Calculated properties

Nb3 W4 (10-11) surface in R-3m, 7.7 Å film by WC → density of states N(E) averaged over approximately E_F ± 0.2 eV 0.893 states/eV per atom
IrPt8 in I4/mmm, (001) surface, 5.8 Å film by r2SCAN+SOC → density of states N(E) averaged over approximately E_F ± 0.2 eV 1.427 states/eV per atom
Al3 Ca3 Ir1 Si2 (10-10) surface in P-62m, 5.9 Å film by r2SCAN+rVV10 → density of states N(E) averaged over approximately E_F ± 0.2 eV 1.150 states/eV per atom
Hf1 N3 V1 Zr1 (010) surface in Imm2, 8.9 Å film by r2SCAN → density of states N(E) averaged over approximately E_F ± 0.2 eV 0.234 states/eV per atom, max. atomic spin moment m_s 2.007 μ_B
Co1 In1 Rh1 Sc1 in F-43m by r2SCAN+rVV10 → density of states N(E) averaged over approximately E_F ± 0.2 eV 0.253 states/eV per atom, mean magnitude of the group velocity on the Fermi surface 3.745 10⁵ m/s
Co1 Ru1 Sc2 (110) surface in Fm-3m, 8.8 Å film by HSE06 → density of states N(E) averaged over approximately E_F ± 0.2 eV 0.583 states/eV per atom
Hf1 In1 Ni1 Pt1 (110) surface in F-43m, 4.5 Å film by PBEsol → density of states N(E) averaged over approximately E_F ± 0.2 eV 0.810 states/eV per atom
Hf2 Rh3 Y1 (101) surface in P4/mmm, 9.2 Å film by r2SCAN → density of states N(E) averaged over approximately E_F ± 0.2 eV 0.700 states/eV per atom
Ga2 Ni4 Sr1 Y2 (010) surface in C2/m, 8.1 Å film by vdW-DF2 → density of states N(E) averaged over approximately E_F ± 0.2 eV 0.876 states/eV per atom
La5 Ru1 Te4 in I4/m by PBEsol → density of states N(E) averaged over approximately E_F ± 0.2 eV 0.869 states/eV per atom, Hill shear modulus 27.52 GPa, Hill-averaged Young's modulus 70.69 GPa, C11 118.7 GPa, C12 35.95 GPa, C13 16.29 GPa
V5Pt4Ni in P4/mmm, (101) surface, 7.9 Å film by HSE06 → density of states N(E) averaged over approximately E_F ± 0.2 eV 0.670 states/eV per atom
Ni3Ge, (100) film, about 9 Å thick, with Pd for the outermost Ni by HISS → density of states N(E) averaged over approximately E_F ± 0.2 eV 0.340 states/eV per atom
Al6 Sc2 Zr1 (10-10) surface in P6/mmm, 13.3 Å film by r2SCAN+rVV10 → density of states N(E) averaged over approximately E_F ± 0.2 eV 0.430 states/eV per atom
Mg1 Ti5 (11-20) surface in P-6m2, 4.4 Å film by LDA → density of states N(E) averaged over approximately E_F ± 0.2 eV 1.737 states/eV per atom
AgRu in R-3m, (11-20) surface, 8.1 Å film by r2SCAN → density of states N(E) averaged over approximately E_F ± 0.2 eV 1.240 states/eV per atom
Ag1 Ga2 Pd8 (110) surface in C2/m, 11.4 Å film by r2SCAN-L → density of states N(E) averaged over approximately E_F ± 0.2 eV 0.480 states/eV per atom
Ge1 N1 Ti2 (11-20) surface in R-3m, 7.5 Å film by r2SCAN+SOC → density of states N(E) averaged over approximately E_F ± 0.2 eV 0.636 states/eV per atom
Pt1 Ti2 (100) surface in I4/mmm, 11.0 Å film by r2SCAN+SOC → density of states N(E) averaged over approximately E_F ± 0.2 eV 0.837 states/eV per atom
Ni2 Sn1 Zr1 in P63/mmc by r2SCAN+rVV10 → density of states N(E) averaged over approximately E_F ± 0.2 eV 0.645 states/eV per atom
Pd1 Sb2 Zr1, (100)-cut slab, about 8 Å thick (on the ordered crystal's own axes), with Bi for the outermost Sb by HSE06 (remark: doubtful) → density of states N(E) averaged over approximately E_F ± 0.2 eV 0.544 states/eV per atom
As2 Si1 Ti3 Zr3 (10-10) surface in P-62m, 12.0 Å film by HSE06 → density of states N(E) averaged over approximately E_F ± 0.2 eV 0.610 states/eV per atom
Hf1 N4 Nb2 V1 (11-20) surface in P3m1, 4.4 Å film by PBEsol → density of states N(E) averaged over approximately E_F ± 0.2 eV 0.742 states/eV per atom
Ca1 Co1 Ir1 Si2 in I-4m2 by r2SCAN → density of states N(E) averaged over approximately E_F ± 0.2 eV 0.304 states/eV per atom, Hill shear modulus 92.01 GPa, Hill-averaged Young's modulus 224.9 GPa, C11 269.9 GPa, C12 96.37 GPa, C13 73.40 GPa
Ga4 Sc1 Ta2, (101)-cut slab, about 13 Å thick (on the ordered crystal's own axes), with In for the outermost Ga by HLE17 → density of states N(E) averaged over approximately E_F ± 0.2 eV 0.742 states/eV per atom
In2 La2 Pd1 (010) surface in C2/m, 4.0 Å film by PBEsol → density of states N(E) averaged over approximately E_F ± 0.2 eV 1.083 states/eV per atom
C2 Ta2 V1 in R-3m by PBEsol → density of states N(E) averaged over approximately E_F ± 0.2 eV 0.389 states/eV per atom
Cu2 Ni3 Ru2 in R3m by PBEsol → density of states N(E) averaged over approximately E_F ± 0.2 eV 1.237 states/eV per atom, DOS spin polarization near E_F -16.85 %, max. atomic spin moment m_s 0.354 μ_B
Mo6 V1 in R-3m by r2SCAN+SOC → density of states N(E) averaged over approximately E_F ± 0.2 eV 0.496 states/eV per atom
Ta3Mo2Rh in Cmmm, (010) surface, 20.1 Å film by mBEEF → density of states N(E) averaged over approximately E_F ± 0.2 eV 0.673 states/eV per atom
Ru2 Si2 Yb1, (100)-cut slab, about 8 Å thick, with Fe for the outermost Ru by PBEsol (remark: doubtful) → density of states N(E) averaged over approximately E_F ± 0.2 eV 1.716 states/eV per atom
Li1 O6 Ru1 Sr2 (100) surface in I4/m, 10.9 Å film by PBEsol → density of states N(E) averaged over approximately E_F ± 0.2 eV 0.437 states/eV per atom, DOS spin polarization near E_F 84.89 %, max. atomic spin moment m_s 0.853 μ_B
B19 WIr by r2SCAN+SOC → density of states N(E) averaged over approximately E_F ± 0.2 eV 0.596 states/eV per atom, mean magnitude of the group velocity on the Fermi surface 5.382 10⁵ m/s